LiGaGe (P63mc); DFT (r2SCAN); colour CIELAB (L*) 79; colour CIELAB (a*) -3; colour CIELAB (b*) -6; colour CIELAB (C*) 7
Rb2Zn3ScF12 (R-3m); DFT (r2SCAN); colour CIELAB (L*) 20; colour CIELAB (a*) 2; colour CIELAB (b*) 9; colour CIELAB (C*) 9